DFT results

We ran DFT-HSE06 on the lanthanum titanium antimonide La3TiSb5 (P63/mcm) (structure optimized with r2SCAN) (remark: without dispersion, so weakly bound layers or chains may lie too far apart) and found that its specific Sharvin conductance, (0001) plane is 0.300 ×10¹⁵ S/m², its specific Sharvin conductance, (10-10) plane is 0.154 ×10¹⁵ S/m², its specific Sharvin conductance, (11-20) plane is 0.156 ×10¹⁵ S/m² and its specific Sharvin conductance, (10-11) plane is 0.276 ×10¹⁵ S/m². When the Rh_W defect in tungstenite (WS2) (P63/mmc) is calculated with r2SCAN+rVV10 (remark: the spin is unsure; a lower state may be missing), the N_unpaired (q = -2) is 1 and the local magnetic moment on the Rh atom in charge state -2, within its PAW sphere is 0.16 μB. We ran scalar-relativistic LDA on the isolated neutral Ca–Ti diatomic system (lowest state found, E(AB) − E(A) − E(B)) (remark: not checked against measurements) and found that its pair potential V(r) at r = 1.8 Å is 1.108 eV, its pair potential V(r) at r = 2 Å is -0.320 eV, its pair potential V(r) at r = 2.2 Å is -0.930 eV and its pair potential V(r) at r = 2.4 Å is -1.176 eV. We ran RPBE ΔSCF on r2SCAN+rVV10 geometries on a surface Mo atom (bonded to 2 H and 10 Mo; level with the adsorbate-free surface's top heavy atom) beside the adsorbed product of the step H2 → H* + H* (H2 dissociates at a bond to H) on clean Mo(110) (adsorbed at a surface density of 0.89 × 10¹⁴ per cm²) (remark: the product may have lower forms) and found that its molybdenum 3d5/2 electron binding energy below the Fermi level after calibration against a single experimental peak is 227.79 eV and its EB(Mo 3d5/2) − EB(substrate Mo 3d5/2) is -0.11 eV.